hydroxylated monoclinic ZrO2(-111), with 4.5 bridging OH per nm², Xe atom (no bond to the surface) of reacted XeF2 (split into Xe (with no bond to the surface) and 2 × F (on Zr)), coverage 0.75 per nm² by r2SCAN on r2SCAN+rVV10 geometries (remark: other products may be lower) => Bader charge on Xe in the ground state 0.02 e, Bader charge on core-ionised Xe, counting the hole's positive charge 0.97 e, adsorbate Bader electron gain in the core-hole state (overstates charge transfer) 0.09